Computed values

compound & method & ΔE$_{c}$ (second layer relative to the first layer) [eV] & ΔE$_{v}$ (first layer relative to the second layer) [eV] & calculated band gap of the first layer [eV] & calculated band gap of the second layer [eV] \\
\hline
Ga$_{0.875}$Al$_{0.125}$Sb/indium arsenide heterojunction, strained to GaSb (110) & HSE06 + SOC & -1.010 & 0.550 & 0.714 & 0.253 \\